{"compound": "ordered Cd0.25Zn0.75S0.625Te0.375", "space_group": "#156", "system": "indium dopant on a zinc site (site 5 of 6), 1 of 18 replaced", "method": "DFT (PBEsol)", "substitution energy [eV]": 1.5}
{"compound": "ordered In0.75Al0.25P", "space_group": "#121", "system": "lead dopant on an indium site (site 1 of 2), 1 of 12 replaced", "method": "DFT (PBEsol)", "substitution energy [eV]": 1.5}
{"compound": "Al2Ga4N3P3", "space_group": "#3", "system": "silicon dopant on a phosphorus site (next to 4 Ga), 1 of 6 replaced", "method": "OFR2", "substitution energy [eV]": 2.0}
{"compound": "TaMoN", "space_group": "P4/nmm", "system": "Au substituting for Mo, 1 in 8", "method": "rev-vdW-DF2", "remark": "doubtful: it includes the strain energy of another functional's geometry", "substitution energy [eV]": 2.2}
{"compound": "ScGe2", "space_group": "Cmcm", "system": "As substituting for Ge (next to 2 Ge and 6 Sc), 1 in 36", "method": "HSE06 hybrid DFT", "substitution energy [eV]": -0.6}
{"compound": "ordered ZnSnP0.5Sb1.5", "space_group": "#5", "system": "indium dopant on a tin site, 1 of 8 replaced", "method": "r2SCAN meta-GGA", "substitution energy [eV]": -0.1}
{"compound": "VW4CN4", "space_group": "P3m1", "system": "P substituting for N (site 4 of 4), 1 in 16", "method": "r2SCAN meta-GGA", "substitution energy [eV]": 1.3}
{"compound": "GaNiZr", "space_group": "#189", "system": "hafnium dopant on a zirconium site, 1 of 9 replaced", "method": "N12", "remark": "doubtful: it includes the strain energy of another functional's geometry", "substitution energy [eV]": 0.1}
{"compound": "SrMg2PtSi", "space_group": "I4mm", "system": "Au substituting for Pt, 1 in 5", "method": "DFT-LDA", "remark": "doubtful: it includes the strain energy of another functional's geometry", "substitution energy [eV]": 0.4}
{"compound": "alpha-Sn", "space_group": "Fd-3m", "system": "Mo substituting for Sn, 1 in 32", "method": "AM05", "remark": "doubtful: it includes the strain energy of another functional's geometry", "substitution energy [eV]": 3.8}
{"compound": "ordered Hf0.5Zr1.5CN", "space_group": "#25", "system": "titanium dopant on a zirconium site (site 3 of 3), 1 of 12 replaced", "method": "DFT (PBEsol)", "substitution energy [eV]": 0.4}
{"compound": "trirutile-type nickel tantalate", "system": "magnesium dopant on a nickel site, 1 of 4 replaced", "method": "HSE06 hybrid DFT", "remark": "doubtful: it includes the strain energy of another functional's geometry", "substitution energy [eV]": -2.9}